{"compound": "Ag5InF8", "space_group": "I-4", "system": "neutral fluorine self-interstitial (F_{i}), 28-atom cell, from the pure elements", "method": "DFT (LDA)", "remark": "doubtful: it includes the strain energy of another functional's geometry", "defect formation enthalpy ΔH_f [eV]": -1.4}
{"compound": "GeBiSbTe4", "space_group": "C2/m", "method": "HSE06@PBE", "calculated direct gap E_g,dir [eV]": 0.787, "experimental value": "GeBiSbTe4 (trigonal, R-3m): band gap 0.2 eV"}
{"compound": "SrLaSi4", "space_group": "I-4m2", "system": "neutral strontium vacancy (VSr), 30-atom cell", "method": "optB88-vdW", "density of states within about 0.4 eV of the Fermi energy [states/eV per atom]": 0.314}
{"compound": "baddeleyite-type TaNO", "system": "substitutional tellurium impurity at the tantalum site (TeTa), 25% Te", "method": "mTASK", "calculated widest gap in the density of states around E_F [eV]": 0.669, "calculated energy of the lowest unoccupied state relative to the highest occupied state [eV]": 0.000, "experimental value": "undoped TaNO (P21/c): band gap 2.4 eV (powder, metal-loaded photocatalyst)"}
{"compound": "Ag3PSe4", "space_group": "Pmn21", "method": "PET-MAD-S 1.6 (machine-learned potential)", "volume per atom [A^3/atom]": 24}
{"compound": "AgMnSe2", "space_group": "P-3m1", "method": "r2SCAN+rVV10", "density of states within about 0.4 eV of the Fermi energy [states/eV per atom]": 0.368, "spin polarization near the Fermi level [%]": 92.12, "highest spin magnetic moment among all atomic sites [Bohr magnetons]": 4.148}
{"compound": "Mg2AgAlS4", "space_group": "I-42m", "method": "DFT-HSE06", "conduction-band effective mass [m₀]": 0.25}
{"compound": "macedonite (PbTiO3)", "system": "substitutional iridium impurity at the lead site (IrPb), 1 in 8", "method": "AM05", "net μ_spin per cell [Bohr magnetons]": 1, "highest spin magnetic moment among all atomic sites [Bohr magnetons]": 0.685}
{"compound": "tetragonal Ba2YTaO6", "method": "DFT-PBEsol", "volume per atom [A^3/atom]": 15}
{"compound": "MgV2Ir3 (110) surface", "space_group": "P4/mmm", "system": "9.9 Å film", "method": "DFT-r2SCAN", "work function Φ [eV]": 4.7}
{"compound": "FePt3", "space_group": "P63/mmc", "system": "neutral Fe vacancy, 24-atom cell, Pt-rich", "method": "DFT-r2SCAN", "defect formation enthalpy ΔH_f [eV]": 0.9}
{"compound": "Ge2BiSb3Te8", "space_group": "Pm", "system": "2D slab, 1 layer", "method": "rev-vdW-DF2", "remark": "doubtful", "conduction band minimum below the vacuum level [eV]": 5.0}